First-principles data

AgNbO$_3$ [C2/m]; r2SCAN; computed VBM–CBM gap 2.04 eV [measured: AgNbO3 (perovskite): band gap = 2.8 eV]
GeNb$_2$Te$_4$ [P2$_1$/c]; r²SCAN+rVV10; computed VBM–CBM gap 0.00 eV